Formula  System  Method  Remark  Magnetic moment within the ZnBr's atomic spheres (at 106.15 fs) [μB]  Magnetic moment within the ZnBr's atomic spheres (at 130.15 fs) [μB]  Magnetic moment within the ZnBr's atomic spheres (at 157.14 fs) [μB]  Magnetic moment within the ZnBr's atomic spheres (at 187.14 fs) [μB]
Br-modified a-InGaZnO4 (O → 2 Br, 0.9 per nm²), initially bare  recoil ejection of ZnBr from the surface, kick along the outward normal to the group ZnBr as a whole with ligands that it shared with its neighbours, which has 2 Zn-O, 1 Zn-Br and 1 Br-Zn bonds to the surface and whose Zn lies 1.53 Å below the highest atom, 1.16 nm² cell at 0 K, one trajectory after a recoil of 12.58 eV  r²SCAN molecular dynamics  a learned potential made the glass  0.00  0.00  0.23  0.36